BaCu2PdO4 in Ama2 was studied in DFT (r2SCAN), where its density of states within about 0.4 eV of the Fermi level equals 0.435 states/eV per atom.

The (010) surface of KNaC2 in Pnma (10.9 Å film) was studied in DFT-LDA, where its ionization energy equals 4.87 eV.

MoWS4 in P-6m2 was studied in r2SCAN+D3(BJ), where its density equals 6.305 g/cm³, its mean distance to the nearest neighbour equals 2.403 Å and its mean distance from W to its 6 nearest neighbours equals 2.405 Å.

a LaPdMnGe2(100) slab in I-4m2 (8.5 Å film) was studied in hybrid DFT (HSE06) (remark: doubtful: it includes the strain energy of another functional's geometry), where its surface energy equals 1.53 J/m2.

Within SevenNet-l3i5 (machine-learned potential), a tin dopant on a gallium site (site 5 of 6) in InGa6As6Sb in Cm (1 in 18) is found to have a substitution energy of 0.66 eV.

A molybdenum dopant on a vanadium site in SrAgVO4 in P21/m (1 in 4) was studied in AM05 (remark: doubtful: it includes the strain energy of another functional's geometry), where its substitution energy equals 2.64 eV.

The (001) surface of CsAgCl2 in Cmcm (11.1 Å film) was studied in DFT (r2SCAN), where its surface energy equals 0.17 J/m2.

a ZrW2MoN2(110) slab in P4mm (8.5 Å film) was studied in DFT (r2SCAN), where its work function equals 3.90 eV.